DFT results

Cs4PbMg3F12 [R-3m] was studied in r2SCAN, where its formation energy equals -3.3 eV atom⁻¹.
monoclinic BaAgSn₂Se₆ [C2/c] was studied in r2SCAN+rVV10, where its formation energy equals -0.7 eV atom⁻¹.
Within r2SCAN+rVV10, monoclinic Mg₆PdBi₃ [P2₁/m] is found to have a formation energy of -0.2 eV atom⁻¹.
Within r2SCAN, orthorhombic BaMg₁₀Ag₂ [Fmmm] is found to have a formation energy of -0.1 eV atom⁻¹.
monoclinic BaLaAg₂ [P2₁/m] was studied in r2SCAN, where its formation energy equals -0.2 eV atom⁻¹.
triclinic Ca₂B₈O₁₅ [P-1] was studied in r2SCAN, where its formation energy equals -2.6 eV atom⁻¹.
Within r2SCAN, hexagonal Zr₅Au₃B [P6₃/mcm] is found to have a formation energy of -0.6 eV atom⁻¹.
Within r2SCAN, BaSrPdAg [F-43m] is found to have a formation energy of -0.4 eV atom⁻¹.
monoclinic NaRhF₅ [C2/c] was studied in r2SCAN, where its formation energy equals -2.1 eV atom⁻¹.
rhombohedral LiAgSr₂Br₆ [R3] was studied in r2SCAN+rVV10, where its formation energy equals -1.8 eV atom⁻¹.
Within r2SCAN+U, triclinic Mg₂Mn₃O₇ [P-1] is found to have a formation energy of -2.3 eV atom⁻¹.
triclinic C₁₈H₁₀F₄N₂O₅Zn [P-1] was studied in r2SCAN+rVV10, where its formation energy equals -0.5 eV atom⁻¹.